DFT results

1. tetragonal CrFe₂Al(110) surface (space group P4/mmm, No. 123), film thickness 7.8 Å: GGA-PBEsol (remark: doubtful) mean density of states in a window of roughly ±0.2 eV centred on E_F 1.027 states/eV per atom, spin polarization near the Fermi level -36.21 %, maximum atom-resolved spin moment 1.008 Bohr magnetons
2. tetragonal Y₂IrGa (space group P4/mmm, No. 123), neutral point defect V_{Y}, relative to the pure elements, supercell of 32 atoms: PET-MAD-S 1.6 (machine-learned potential) formation energy 1.36 eV
3. rhombohedral Cd₆HgS₅Se₂ (space group R3m, No. 160), neutral point defect V_{Cd} (site 6 of 6), relative to the pure elements, supercell of 42 atoms: HSE06 (remark: doubtful: it includes the strain energy of another functional's geometry) formation energy 5.14 eV
4. Ti4GeSi (space group P4/mcc), (101) surface, 3.9 Å film: r²SCAN mean density of states in a window of roughly ±0.2 eV centred on E_F 1.243 states/eV per atom